[DFT-r2SCAN] Zr6PtC4 (space group #63): V_zz(Pt) = -34.2 ×10²¹ V/m², η of the EFG at Pt = 0.65
[DFT-r2SCAN] CaCoIr2Ga4 (space group #166): V_zz(Ir) = -2.05 ×10²¹ V/m², η of the EFG at Ir = 0.78, absolute value of eQV_zz/h at the iridium nucleus = 40.4 MHz, maximum iridium nuclear quadrupole resonance (NQR) frequency = 22.1 MHz
[DFT-r2SCAN] ZrIr2Zn (space group P4/mmm): V_zz(Ir) = -21.1 ×10²¹ V/m², η of the EFG at Ir = 0.00
[DFT-r2SCAN] Pt2InGe (space group Pmmn): V_zz(Pt) = -25.8 ×10²¹ V/m², η of the EFG at Pt = 0.02
[DFT-r2SCAN] NiPt4CuGa2 (space group #123): V_zz(Pt) = -11.2 ×10²¹ V/m², η of the EFG at Pt = 0.09
[DFT-r2SCAN] Ba2CaAu2 (space group #127): V_zz(Au) = -9.34 ×10²¹ V/m², η of the EFG at Au = 0.42, absolute value of eQV_zz/h at the gold nucleus = 124 MHz, maximum gold nuclear quadrupole resonance (NQR) frequency = 63.6 MHz
[DFT-r2SCAN] Ca2Rh3AuSn4 (space group P-4m2): V_zz(Au) = 11.7 ×10²¹ V/m², η of the EFG at Au = 0.00
[r2SCAN+rVV10] Mg2AuAlSe4 (space group #121): V_zz(Au) = 7.85 ×10²¹ V/m², η of the EFG at Au = 0.00
[r2SCAN+rVV10] IrF5 (space group #15): V_zz(Ir) = -43.6 ×10²¹ V/m², η of the EFG at Ir = 0.38, absolute value of eQV_zz/h at the iridium nucleus = 861 MHz, maximum iridium nuclear quadrupole resonance (NQR) frequency = 441 MHz
[DFT-r2SCAN] CaY2Zn2 (space group P4/mbm): V_zz(Ca) = 2.85 ×10²¹ V/m², η of the EFG at Ca = 0.13, absolute value of eQV_zz/h at the calcium nucleus = 2.81 MHz, maximum calcium nuclear quadrupole resonance (NQR) frequency = 0.602 MHz, V_zz(Y) = 4.57 ×10²¹ V/m², η of the EFG at Y = 0.26
[DFT-r2SCAN] NbNiIrGa (space group #119): V_zz(Ir) = -4.26 ×10²¹ V/m², η of the EFG at Ir = 0.00, absolute value of eQV_zz/h at the iridium nucleus = 84.1 MHz, maximum iridium nuclear quadrupole resonance (NQR) frequency = 42.0 MHz
[DFT-r2SCAN] BaPtAuSn2 (space group #129): V_zz(Pt) = -1.48 ×10²¹ V/m², η of the EFG at Pt = 0.00